{"compound": "Ta4TeS7", "space_group": "R3m", "method": "rev-vdW-DF2", "enthalpy of formation [eV per atom]": -1.08}
{"compound": "AuC2N3", "space_group": "Cmcm, No. 63", "method": "rVV10", "enthalpy of formation [eV per atom]": 0.34}